Simulation summary

trigonal SnV2Br6 (space group P-31c) by r2SCAN+rVV10 → density 4.52 g/cm3, formation energy with respect to competing phases 57 meV per atom, cohesive energy E_c 3.54 eV per atom
hexagonal NaCuS (space group P63/mmc) by r2SCAN meta-GGA → density 3.72 g/cm3, formation energy with respect to competing phases 11 meV per atom, cohesive energy E_c 3.44 eV per atom
trigonal Ca15PoS14 (space group P-3m1) by r2SCAN meta-GGA → density 2.94 g/cm3, formation energy with respect to competing phases 19 meV per atom, cohesive energy E_c 4.88 eV per atom
Hf17Ge18 (space group P21) by r2SCAN meta-GGA → density 11.11 g/cm3, formation energy with respect to competing phases 38 meV per atom, cohesive energy E_c 5.72 eV per atom, total density of states (TDOS) at E_F 0.30 per eV per atom
cubic FeCo3Si8 (space group Pm-3m) by r2SCAN meta-GGA → density 5.03 g/cm3, formation energy with respect to competing phases 54 meV per atom, cohesive energy E_c 5.00 eV per atom, total density of states (TDOS) at E_F 0.49 per eV per atom
Ta2SnN (space group P-3m1) by r2SCAN meta-GGA → density 12.35 g/cm3, formation energy with respect to competing phases 250 meV per atom, cohesive energy E_c 6.52 eV per atom, total density of states (TDOS) at E_F 0.32 per eV per atom
hexagonal ScInSe2 (space group P63/mmc) by r2SCAN+rVV10 → density 5.30 g/cm3, formation energy with respect to competing phases 32 meV per atom, cohesive energy E_c 4.43 eV per atom
trigonal MgWMoN4H2 (space group P3m1) by r2SCAN+rVV10 → density 7.67 g/cm3, formation energy with respect to competing phases 1 meV per atom, cohesive energy E_c 5.28 eV per atom
tetragonal PaV2Ge2C (space group P4/mmm) by r2SCAN meta-GGA → density 9.10 g/cm3, formation energy with respect to competing phases 17 meV per atom, cohesive energy E_c 5.75 eV per atom, total density of states (TDOS) at E_F 0.52 per eV per atom
CuSO3F (space group C2/m) by r2SCAN meta-GGA → density 3.12 g/cm3, formation energy with respect to competing phases 104 meV per atom, cohesive energy E_c 3.96 eV per atom
CoScO3 (space group Ibca) by r2SCAN meta-GGA → density 4.60 g/cm3, formation energy with respect to competing phases 166 meV per atom, cohesive energy E_c 5.88 eV per atom
PbInGe4N7 (space group P31c) by r2SCAN meta-GGA → density 7.06 g/cm3, formation energy with respect to competing phases 71 meV per atom, cohesive energy E_c 4.21 eV per atom